r²SCAN on HSE06 geometries predicts that an iridium dopant on an aluminum site in alpha-Al2O3 (R-3c) (charge +1, spin 1/2, about C3 symmetry, nucleus: Al with 6 O at 1.81 to 2.07 Å, 2.72 Å from the atom with the most spin) has a quadrupole coupling eQVzz/h of ²⁷Al of 7.14 MHz and a net spin on the atom (in its Voronoi cell) of 0.002 electrons.